Computed values

formula  theory  remark  result
amorphous Co55B28Fe11W6  DFT-r2SCAN  a learned potential made the glass  mass density 9.052 g cm⁻³; mean coordination number ⟨r⟩ 12.0; mean nearest-neighbour bond distance 2.390 angstrom; formation energy E_f 0.00750 eV atom⁻¹
a-Ge14Sb9Se77  a learned potential  -  mass density 4.300 g cm⁻³; atomic number density ρ_0 31.61 atoms/nm³
a-(SiO2)0.582(Y2O3)0.17(Al2O3)0.128(La2O3)0.121  r2SCAN+rVV10  a learned potential made the glass  mass density 4.043 g cm⁻³; Young's modulus (Y) 86.7 GPa; mean coordination of the cations 5.24; mean nearest-neighbour bond distance 2.075 angstrom; formation energy E_f -3.40 eV atom⁻¹
a-As10Sb10Te58Se22  r2SCAN+rVV10  a learned potential made the glass  mass density 5.465 g cm⁻³; Young's modulus (Y) 18.7 GPa; mean coordination number ⟨r⟩ 2.37; mean nearest-neighbour bond distance 2.719 angstrom; formation energy E_f 0.0409 eV atom⁻¹
a-(La2O3)0.55(ZrO2)0.45  r2SCAN+rVV10  a learned potential made the glass  mass density 6.034 g cm⁻³; Young's modulus (Y) 92.4 GPa; mean coordination of the cations 6.48; mean nearest-neighbour bond distance 2.382 angstrom; formation energy E_f -3.71 eV atom⁻¹
a-Sn12Ge34Se54  r2SCAN+rVV10  a learned potential made the glass  mass density 4.932 g cm⁻³; Young's modulus (Y) 25.1 GPa; mean coordination number ⟨r⟩ 2.91; mean nearest-neighbour bond distance 2.550 angstrom; formation energy E_f -0.213 eV atom⁻¹
a-(HfO2)0.9(SiO2)0.1  r2SCAN+rVV10  a learned potential made the glass  mass density 8.672 g cm⁻³; Young's modulus (Y) 148 GPa; mean coordination of the cations 6.06; mean nearest-neighbour bond distance 2.070 angstrom; formation energy E_f -3.65 eV atom⁻¹
a-Al0.69B0.31O0.846N0.436  r2SCAN+rVV10  a learned potential made the glass  mass density 2.808 g cm⁻³; Young's modulus (Y) 148 GPa; mean coordination of the cations 3.98; mean nearest-neighbour bond distance 1.742 angstrom; formation energy E_f -2.35 eV atom⁻¹
a-(HfO2)0.303(ZrO2)0.303(La2O3)0.124(TeO2)0.27  r2SCAN+rVV10  a learned potential made the glass  mass density 6.437 g cm⁻³; Young's modulus (Y) 82.4 GPa; mean coordination of the cations 5.86; mean nearest-neighbour bond distance 2.188 angstrom; formation energy E_f -3.08 eV atom⁻¹
a-(ZnO)0.626(SnO2)0.275(Ga2O3)0.099  r2SCAN+rVV10  a learned potential made the glass  mass density 5.978 g cm⁻³; Young's modulus (Y) 107 GPa; mean coordination of the cations 4.80; mean nearest-neighbour bond distance 2.002 angstrom; formation energy E_f -1.72 eV atom⁻¹
a-Sb48Te52  r2SCAN+rVV10  a learned potential made the glass  mass density 5.862 g cm⁻³; Young's modulus (Y) 21.2 GPa; formation energy E_f 0.0250 eV atom⁻¹
a-Sb39Te21Se40  r2SCAN+rVV10  a learned potential made the glass  mass density 5.465 g cm⁻³; Young's modulus (Y) 20.1 GPa; mean nearest-neighbour bond distance 2.736 angstrom; formation energy E_f -0.126 eV atom⁻¹